Calculated properties

ordered Mg0.5Cd0.5SnAs2 (space group I-4) was studied in r2SCAN+rVV10, where its lattice thermal conductivity in its best direction at 300 K by the Boltzmann equation in r2SCAN equals 7.63 W/(m K).
MgPd8 (space group I4/mmm) was studied in r2SCAN, where its width of the hyperbolic range of photon energy equals 0.00 eV, its chroma C* equals 4, its lightness L* equals 86, its redness a* equals 0.00, its yellowness b* equals 4 and its least plasma energy over polarisations equals 5.46 eV.
Ca3Ga3N5 (space group P-1) was studied in Boltzmann equation in r2SCAN, where its share of the lattice thermal conductivity that is tunnelling between modes at 300 K by the Boltzmann equation in r2SCAN equals 16.53 %, its ratio of the best direction's lattice thermal conductivity to the worst's at 300 K by the Boltzmann equation in r2SCAN equals 1.45, its lattice thermal conductivity in r2SCAN at 300 K in the worst direction equals 3.15 W/(m K), its mean width of the phonons, as a share of their frequency, at 300 K by the Boltzmann equation in r2SCAN equals 2.52 % and its mean lattice thermal conductivity at 300 K by the Boltzmann equation in r2SCAN equals 3.74 W/(m K).
Within HSE06, ScGeTe4 (space group P-1) is found to have a computed least direct gap of 0.48 eV.
a La4Cu3O4S4(1 1 2) slab (space group I-42m) was studied in r2SCAN, where its surface energy equals 0.8 J/m2.
a LaMg5Ga2(1 3 0) slab (space group Immm) was studied in r2SCAN, where its work function equals 3.7 eV.
Within r2SCAN, Sc3Al2B2 (space group Cmmm) is found to have a formation energy of -0.6 eV/atom.
La2CdN (space group Cmcm) was studied in G0W0@r2SCAN, where its lifetime of electrons at 2 eV by G0W0 equals 7.6 fs, its inelastic mean free path of electrons at 2 eV by G0W0 equals 0.8 nm, its inelastic mean free path of electrons at 5 eV by G0W0 equals 0.3 nm, its lifetime of holes at 2 eV by G0W0 equals 6.1 fs and its inelastic mean free path of holes at 2 eV by G0W0 equals 2.1 nm.
YCo2B2 (space group I4/mmm) was studied in r2SCAN+rVV10, where its shear modulus equals 117 GPa and its Young's modulus equals 282 GPa.
CaNi2Cu3 (space group Cmmm) was studied in r2SCAN, where its lowest optical vibration at Γ equals 101 cm⁻¹ and its highest vibration at Γ, without the longitudinal shift equals 296 cm⁻¹.
Within r2SCAN, BeCdGe2Sb4 (space group I-4) is found to have a volume of 28 Å³/atom.
Within r2SCAN+rVV10, a Ca3In2As4(1 1 0) slab (space group Pnnm) is found to have a surface energy of 0.8 J/m2.